Simulation summary

Randomly distributed substitutional C on N sites in tantalum nitride (TaN) (Fm-3m) (c = 2.9/100 per lattice site, or 6% relative to N sites only) was studied in DFT-PBEsol (remark: the perfect host distorts too; part may come from the host's own distortion), where its root mean square deviation (RMSD) of atomic positions from the lattice sites equals 0.15 Å and its largest principal strain against the perfect crystal at equal volume (in any cell, uncertain by up to 2 points) equals 2.2 %.
O_Si at a single Shockley stacking fault (1SSF) of type (4,2) on (0001) in SiC (P63mc) (6H polytype, Zhdanov notation read towards the Si face, charge state 0) was studied in PBEsol on r2SCAN geometries (remark: not checked against measurements), where its E_seg at the site nearest the fault plane, negative for binding equals 0.019 eV and its segregation energy at the lowest-energy site near the fault (negative = bound) equals -0.004 eV.
An O atom (bonded to 2 In and 2 Ga; to 1 In and 2 Ga without the defect; 2.36 Å from the defect) at an O vacancy holding two H (charge +2; as one H on metal and a hydroxyl; the missing O was bonded to 3 In; nearest metals In at 2.0 Å, In at 2.2 Å, In at 2.2 Å, Ga at 3.0 Å and Zn at 3.1 Å) in a-In–Ga–Zn–O with cation ratio In:Ga:Zn = 4:2:3 was studied in DFT-r2SCAN (remark: not checked against measurements; a learned potential made the glass; without the cell's charged background, about 0.2 eV higher per unit of positive charge; with the core hole its sign may differ), where its initial-state O 1s core-level binding energy shift relative to the O average in the defect-free film equals 0.67 eV and its ΔE_B(O 1s, initial state) with respect to the same site in the defect-free cell equals 0.77 eV.
C_O in alpha-Al2O3 (R-3c) (q = -2, w/o free-carrier scattering, directional avg.) was studied in PBEsol (partly with r2SCAN force constants) + T-matrix and Boltzmann transport (remark: the same calculation in r2SCAN missed its lab check on dopants that give free carriers; the defect's scattering is probably a little low; the change in the bonds probably reaches beyond the atoms calculated), where its lattice thermal conductivity at 300 K for a defect concentration of 1 × 10¹⁷ cm⁻³ equals 36.5 W/m-K, its κ_ph (T = 300 K, n_def = 1 × 10¹⁸ cm⁻³) equals 36.4 W/m-K, its lattice heat conductivity for 1 × 10¹⁹ defects per cubic centimeter at 300 K equals 35.8 W/m-K, its lattice thermal conductivity at 300 K for a defect concentration of 1 × 10²⁰ cm⁻³ equals 31.5 W/m-K and its phononic thermal conductivity at 300 K with 1 × 10²¹ defects per cubic centimetre equals 19.9 W/m-K.
acac adlayer on mixed Co/Si-terminated CoSi2(110) (1.21 nm² cell, acac: acetylacetonate) was studied in rev-vdW-DF2, where its Φ(θ = 0.8 nm⁻²) equals 4.60 eV, its mean Bader partial charge summed over each adsorbate, at 0.8 adsorbates per square nanometer equals -2.19 e, its Φ(θ = 1.6 nm⁻²) equals 4.44 eV, its mean Bader partial charge summed over each adsorbate, at 1.6 adsorbates per square nanometer equals -2.73 e, its Φ(θ = 2.5 nm⁻²) equals 3.94 eV and its mean Bader partial charge summed over each adsorbate, at 2.5 adsorbates per square nanometer equals -2.25 e.
single hydrogen atom at an oxygen vacancy site in amorphous In-Ga-Zn oxide, cation ratio In:Ga:Zn = 5:1:3 (mean over 5 sites with 3 In and 1 Zn nearby) was studied in DFT-HSE06 (remark: a learned potential made the glass; not checked against measurements; in r2SCAN it would probably ionise first at some sites), where its minimum barrier for a single hop converting M–H to hydroxyl, q = +1 equals 1.17 eV.
Within B2GP-PLYP-D3(BJ)//ωB97X-D3(BJ), the gas-phase dissociative ionization e⁻ + Te(OH)(OiPr) → Te(OiPr) + OH⁺ + 2 e⁻ (remark: not checked against measurements) is found to have a 0 K thermochemical threshold energy of 15.73 eV.
[CaCl(H2O)6]⁺ in aqueous solution (pentagonal bipyramidal, S = 0) was studied in ωB97M-V/SMD//B3LYP-D4 with no outer waters, where its Ca charge in Knizia's intrinsic atomic orbital scheme equals 1.74 e, its IAO partial charge on coordinated Cl equals -0.92 e, its average IAO charge per water ligand equals 0.03 e and its IAO partial charge of the most positively charged hydrogen atom equals 0.428 e.
gaseous (CH3)2CCHO was studied in ωB97M-V//ωB97X-D3(BJ) (remark: not checked against measurements), where its adiabatic ionization energy (AIE) equals 8.16 eV.
Within r2SCAN with semicore states, an O atom (bonded to 1 In, 2 Ga and 1 Zn at 1.84 to 2.26 Å) in amorphous InGaZnO4 (cooled at 3 K/ps) (defect-free, quenched sample 7) (remark: such values missed their lab check; a learned potential made the glass) is found to have a ¹⁷O quadrupolar coupling constant C_Q of 2.06 MHz.
Within DFT-r2SCAN, an O atom (bonded to 2 In and 2 Zn; 3.48 Å from the defect) at an O vacancy holding one H (charge -1; as H on metal; the missing O was bonded to 2 In and 2 Zn; nearest metals Zn at 1.8 Å, In at 2.0 Å, In at 2.3 Å, Zn at 2.4 Å and Zn at 3.3 Å) in amorphous In-Zn mixed oxide with a molar In-to-Zn ratio of 1:3 (remark: not checked against measurements; a learned potential made the glass; it may ionize in a larger cell; metals trap two of the electrons, and in HSE06 such forms are almost never as stable as charge +1; without the cell's charged background, about 0.2 eV higher per unit of positive charge; with the core hole its sign may differ) is found to have an initial-state O 1s core-level binding energy shift relative to the O average in the defect-free film of -0.08 eV and a ΔE_B(O 1s, initial state) with respect to the same site in the defect-free cell of -0.46 eV.
O-vacancy defect in a-In-Ga-Zn-O of metal composition In:Ga:Zn = 2:1:3 (atomic) (162-atom model no. 2) was studied in HSE06 + transition-state theory with r2SCAN prefactors (remark: a learned potential made the glass; not checked against measurements; corrected for the glass's own relaxation), where its lg(D / cm² s⁻¹) at 100 °C for q = +2 equals -12.7, its lg(D / cm² s⁻¹) at 200 °C for q = +2 equals -10.1, its lg(D / cm² s⁻¹) at 300 °C for q = +2 equals -8.4 and its lg(D / cm² s⁻¹) at 400 °C for q = +2 equals -7.3.